{"compound": "Sr₃ScAl₂O₈", "space_group": "C2/c", "method": "r2SCAN", "Sc 3d electron count per atom (filled states)": 1.2, "VBM-referenced center of mass of the occupied Sc 3d partial DOS [eV]": -2.36, "Al 3p electron count per atom (filled states)": 0.7, "VBM-referenced center of mass of the occupied Al 3p partial DOS [eV]": -2.66, "O 2p electron count per atom (filled states)": 5.2, "VBM-referenced center of mass of the occupied O 2p partial DOS [eV]": -1.74}
{"compound": "Cs₂Cu₂CrS₄", "space_group": "P4₂/mcm", "method": "r2SCAN", "average volume of cesium atoms by Bader partitioning [Å3]": 34.3, "average volume of copper atoms by Bader partitioning [Å3]": 14.0, "average volume of chromium atoms by Bader partitioning [Å3]": 10.1, "average volume of sulfur atoms by Bader partitioning [Å3]": 28.4}
{"compound": "LiAg₂Al", "space_group": "Fm3̄m", "method": "r2SCAN", "bulk modulus [GPa]": 82}
{"compound": "Sr₅Bi₂Te₂S₆", "space_group": "P3̄m1", "method": "r²SCAN+rVV10", "average volume of strontium atoms by Bader partitioning [Å3]": 18.8, "average volume of bismuth atoms by Bader partitioning [Å3]": 25.5, "average volume of tellurium atoms by Bader partitioning [Å3]": 41.3, "average volume of sulfur atoms by Bader partitioning [Å3]": 34.2}
{"compound": "InMoO₄F", "space_group": "C2/m", "method": "r²SCAN shifted to the HSE06 gap", "direct optical absorption onset E_onset at 1 μm⁻¹ [eV]": 5.57, "computed excess of the optical onset over the energy gap [eV]": 0.10, "direct optical absorption onset E_onset at 10 μm⁻¹ [eV]": 5.80, "linear absorption coefficient (direct transitions, 589 nm) [per μm]": 0.00, "ideal solar conversion efficiency of a 0.5 micron thick PV cell without phonon-assisted absorption [%]": 0.0}
{"compound": "CaYPt₂In₄", "space_group": "Amm2", "method": "r2SCAN", "D(EF) [per eV per atom]": 0.43}
{"compound": "ZnNiCoF6", "space_group": "P-31c", "method": "r²SCAN+U", "Ni atomic magnetic moment μ(Ni) [μB]": -1.76, "Co atomic magnetic moment μ(Co) [μB]": 2.64}
{"compound": "Cu2ZrTeSeS", "space_group": "C2/m", "method": "r2SCAN", "average Cu Bader charge [e]": 0.26, "average Zr Bader charge [e]": 1.94, "average Te Bader charge [e]": -0.45, "average Se Bader charge [e]": -0.89, "average S Bader charge [e]": -1.12}
{"compound": "Y₆Al₂ON", "space_group": "Fm3̄m", "method": "r2SCAN", "mean imaginary dielectric constant ε₂ due to interband transitions at wavelengths of 800 to 2500 nm": 8.2}
{"compound": "Fe₂Pt₃Ag", "space_group": "P4/mmm", "method": "r2SCAN", "bare Drude plasma energy [eV]": 6.54, "lowest principal unscreened plasma frequency [eV]": 5.43, "LSPR quality factor −ε′/ε″ (λ = 633 nm)": 0.20, "solar absorptance of an opaque sample [%]": 34, "T_vis of a 10 nm film [%]": 18, "spectral width of the indefinite-permittivity range [eV]": 0.00}
{"compound": "Li₆NBrCl₂", "space_group": "C2/m", "method": "r²SCAN shifted to the HSE06 gap", "long-wavelength index of refraction": 1.75, "optical permittivity ε_opt": 3.07, "RI at 589 nm": 1.80, "static electronic birefringence": 0.035, "optical birefringence at 589 nm": 0.040, "Abbe number Vd": 21}
{"compound": "Ba₂Pd₃Sn", "space_group": "R3̄m", "method": "r2SCAN", "bare Drude plasma energy [eV]": 3.59, "lowest principal unscreened plasma frequency [eV]": 3.19, "lowest plasmon energy ħω_pl [eV]": 10.20, "solar absorptance of an opaque sample [%]": 48, "T_vis of a 10 nm film [%]": 37, "spectral width of the indefinite-permittivity range [eV]": 0.00}
{"compound": "HfAg₂", "space_group": "I4/mmm", "method": "r2SCAN", "bare plasma frequency ωpl [eV]": 3.62, "root-mean-square Fermi velocity [×10⁵ m/s]": 5.64, "figure of merit ρ0λ [×10⁻¹⁶ Ω m²]": 21.7, "lowest free-carrier plasma energy [eV]": 3.22, "maximum plasma frequency [eV]": 3.81, "ρλ product along the best axis [×10⁻¹⁶ Ω m²]": 19.3}
{"compound": "LaPt5Si3", "space_group": "Cmcm", "method": "r2SCAN", "density of states at the Fermi level with spin-orbit coupling [per eV per atom]": 0.30, "cohesive energy with SOC [eV/atom]": 5.78}
{"compound": "Pd₅Al", "space_group": "P6̄2m", "method": "r2SCAN", "CIELAB lightness L*": 82, "a* value": 0.00, "CIE b*": 3, "C* (CIELAB color)": 3}
{"compound": "AlPSe₂S₂", "space_group": "P222", "method": "HSE06", "computed Eg [eV]": 2.50}